Simulation summary

| Crystal | Space group | Functional | Remark | D(E) averaged from about 0.2 eV below to about 0.2 eV above E$_{F}$ [states/eV per atom] |
|---|---|---|---|---|
| InGeP | Cm, No. 8 | PBEsol | - | 0.377 |
| Sr$_{4}$AuCd$_{3}$ | Pmm2, No. 25 | HSE12 | - | 0.634 |
| Y4Ir3Au | P4/mmm | r²SCAN-L | doubtful | 0.467 |
| Pb$_{4}$N$_{2}$HCl | R$\bar{3}$m, No. 166 | r2SCAN | - | 0.138 |